First-principles data

Q: What does r²SCAN+rVV10 give for the Sc$_5$Se$_6$S$_2$ (01-12) surface (R-3m)?
A: The surface energy σ is 0.42 J/m2.

Task: estimate the DFT-r2SCAN result for Co$_2$Ga$_3$ (P-3m1) (remark: the magnetic order is undecided).
Answer: net spin moment 0.26 μ_B/atom

Q: What does DFT-r2SCAN give for the InAl$_2$P$_3$ (100) surface (Cmc2$_1$)?
A: The surface energy σ is 0.82 J/m2.

Task: estimate the r²SCAN+rVV10 result for Mg5P2ON6 (Cmc21).
Answer: net spin moment 0.00 μ_B/atom

Task: estimate the DFT-r2SCAN result for Li2TiTaAl4 (P4/mmm) (face: (0 0 1)).
Answer: area fraction of {001} facets in the Wulff shape 23 %

Task: estimate the DFT-r2SCAN result for HfTaMoC$_3$ (Cmcm).
Answer: volumetric mass density 12.19 g cm⁻³, formation energy with respect to competing phases 21 meV per atom, cohesive energy 7.78 eV per atom and electronic density of states at the Fermi level N(E$_F$) 0.06 per eV per atom

Task: estimate the DFT-PBEsol result for the Ta$_3$Re$_4$Al (314) surface (I4/mmm).
Answer: work function 4.41 eV

Task: estimate the r²SCAN+rVV10 result for As$_2$TeSe$_2$ (C2/m).
Answer: E$_f$ -0.09 eV per atom

Q: What does DFT-r2SCAN give for PbMg$_2$O$_4$ (Imma)?
A: The bulk modulus B$_0$ is 131 GPa.

Q: What does r²SCANh give for Cu$_{12}$Zn$_6$SnSi$_5$Te$_{12}$S$_{12}$ (C2)?
A: The theoretical bandgap is 1.53 eV.

Q: What does DFT-r2SCAN give for GaZrF$_7$ (Cmme)?
A: The volumetric mass density is 4.54 g cm⁻³, the formation energy with respect to competing phases is 28 meV per atom and the cohesive energy is 5.14 eV per atom.

Task: estimate the r²SCAN+rVV10 result for aluminium monotelluride (P2$_1$/c).
Answer: volumetric mass density 3.88 g cm⁻³, formation energy with respect to competing phases 75 meV per atom and cohesive energy 3.48 eV per atom

Task: estimate the r²SCAN+rVV10 result for Zr6ZnSb (Fm-3m).
Answer: bulk modulus B$_0$ 107 GPa

Q: What does DFT-r2SCAN give for YZrCu$_2$As$_3$ (R3m)?
A: The V/N is 19.1 Å³/atom.

Task: estimate the DFT-r2SCAN result for ScGa$_3$O$_6$ (Cm).
Answer: V/N 11.1 Å³/atom

Q: What does DFT-r2SCAN give for the (110) surface of Th2MoO5 (I4/m) (remark: may be polar)?
A: The surface energy σ is 1.78 J/m2.

Q: What does HSE06+D3 give for W(N3)6 (P-3)?
A: The net spin moment is 0.00 μ_B/atom.

Q: What does DFT-r2SCAN give for strontium aluminum niobate (Fm-3m)?
A: The net spin moment is 0.00 μ_B/atom.

Task: estimate the DFT-r2SCAN result for CoNi9 (Cmcm).
Answer: net spin moment 0.84 μ_B/atom
Experiment gives Co0.1Ni0.9 (alloy, fcc, Fm-3m) a saturation moment per atom of 0.712 μB (298 K).

Q: What does DFT-r2SCAN give for the Na$_4$Zn$_3$Se$_5$ (102) surface (Pnma) (remark: perhaps lowered by a distortion)?
A: The surface energy σ is 0.39 J/m2.

Q: What does DFT-r2SCAN give for In3AlO6 (Pna21)?
A: The shear modulus μ is 60 GPa and the Young's modulus E is 158 GPa.

Task: estimate the DFT-HSE06 result for In4TiSe2S6 (R3m).
Answer: theoretical bandgap 1.77 eV

Q: What does DFT-r2SCAN give for the ZrRhAs (210) surface (Pnma)?
A: The work function is 4.08 eV.

Task: estimate the r²SCAN+rVV10 result for Sr$_4$SnO$_6$ (R-3c).
Answer: E$_f$ -2.81 eV per atom